| compound | method | remark | result |
|---|---|---|---|
| CHOH* dissociation to HCO* + H* at the (10-11) surface of ruthenium | RPBE//rev-vdW-DF2 | - | activation barrier from the adsorbed reactant 0.76 eV |
| CH2CCH2* dissociation to CH2CCH* + H* at the (321) surface of molybdenum | rev-vdW-DF2 | this method missed its lab check | activation barrier from the adsorbed reactant 0.35 eV; energy of the transition state relative to the gas-phase reactant -2.70 eV |
| CH3C(O)O* dissociation to CH2C(O)O* + H* at the (211) surface of iridium | r2SCAN+rVV10//rev-vdW-DF2 | the same calculation in rev-vdW-DF2 missed its lab check | activation barrier from the adsorbed reactant 1.32 eV |
| TiHCl3* dissociation to TiCl3* + H* on the (110) face of the γ phase of TiAl, Al-terminated | optB88-vdW//rev-vdW-DF2 | the same calculation in rev-vdW-DF2 missed its lab check | activation barrier from the adsorbed reactant 0.59 eV |